Simulation summary

We ran DFT (r2SCAN) on an O atom (bonded to 1 Ga and 2 Zn; 2.81 Å from the defect) at interstitial H (charge -1; as H on metal; nearest metals Zn at 1.6 Å, Zn at 1.8 Å, Zn at 3.3 Å, Ga at 3.4 Å and Ga at 3.7 Å) in a-InGaZnO4 (low density, 5.24 g/cc) (remark: not checked against measurements; a learned potential made the glass; usually not the lowest form at this charge; without the cell's charged background, about 0.2 eV higher per unit of positive charge; with the core hole its sign may differ) and found that its O 1s XPS binding energy shift (initial-state approximation) referenced to the mean of all O sites in the defect-free film is -0.39 eV and its initial-state oxygen 1s core-electron binding energy minus that of the same atom without the defect is -0.15 eV.